With DFT (r2SCAN), we obtain for IrNiCuAl3 (P4mm) a density of states within about 0.2 eV of the Fermi energy of 0.206 states/eV per atom, a direction-averaged Drude plasma frequency of 4.547 eV, an ωp (basal plane) of 5.079 eV, a Drude plasma energy ħω_p along the c axis of 3.232 eV, a direction-averaged resistivity scaling figure of merit (ρ0λ) of 18.24 10⁻¹⁶ Ω m² and a ρλ figure of merit for basal-plane transport of 14.84 10⁻¹⁶ Ω m². With SevenNet-0 (machine-learned potential), we obtain for Ba2ScO4 (I4/mmm) (remark: without LO-TO splitting) a top zone-centre optical mode of 430 cm-1.